[HSE06] ordered Hf0.5Zr0.5O2 (#7), (Al_{Zr}–Al_{Hf}) defect complex, polar orthorhombic phase, Hf and Zr in alternate (001) planes, charge -1, spin 1/2, about C1 symmetry, nucleus: O with 1 Al at 1.99 Å, 1 Zr at 2.40 Å and 1 Hf at 2.42 Å, with the most spin (remark: this charge is never the stable one): ¹⁷O principal hyperfine coupling constant (smallest in magnitude) = 74.6 MHz, ¹⁷O principal hyperfine coupling constant (middle by magnitude) = 74.9 MHz, ¹⁷O A-tensor eigenvalue of largest magnitude = -299 MHz, core correction A1c to the ¹⁷O Fermi-contact hyperfine coupling = 107 MHz